First-principles data

Formula; Symmetry; Case; Functional; Result
orthorhombic Sr2Au(001) slab; Pnnm; 6.7 Å film; SevenNet-l3i5 (machine-learned potential); γ_surf 0.3 J/m²
Hf3CrAl3Ge2; P31m; neutral Hf interstitial, 27-atom cell; r²SCAN; density of states within about 0.4 eV of the Fermi energy 0.533 states/eV per atom
tetragonal KRbLi2Te2; P4mm; -; DFT-LDA; V/N 29 Å³/atom
rhombohedral Ca3TaNb3N8; R-3m; neutral Ca vacancy defect, 30-atom cell; r²SCAN+SOC; density of states within about 0.4 eV of the Fermi energy 0.224 states/eV per atom
monoclinic Hg2V2O7; C2/m; -; r²SCAN; "strong optical absorption onset E_onset at 10 μm⁻¹ 2.529 eV; optical reflectivity at a wavelength of 589 nm 20.04 %; RI at 589 nm 2.621; imaginary part of the refractive index at 589 nm 0.001; RI at 193 nm 1.745; imaginary part of the refractive index at 193 nm 1.408"
trigonal In4N3As(11-20) slab; P3m1; 5.5 Å film; HSE; conduction band minimum below the vacuum level 4.5 eV
Ca2Pd2In3; -; (110) film, about 8 Å thick (on the ordered crystal's own axes), with Sr for the outermost Ca; GGA-PBEsol; density of states within about 0.2 eV of the Fermi energy 0.507 states/eV per atom
tetragonal NbCoAl5; P4/mmm; Ir substituting for Co, 1 in 4; GGA-PBEsol; substitution energy -0.6 eV